## Al2InN3 in P3m1, gallium-on-aluminum substitution (Ga_{Al}) (site 2 of 4), site fraction 1/12
PBEsol results
substitution energy: 1.71 eV

## ordered Si0.5Ge0.5O2 in I4_1md, (110)-oriented surface, t_film = 6.5 Å
PBEsol results
surface energy: 1.13 J/m²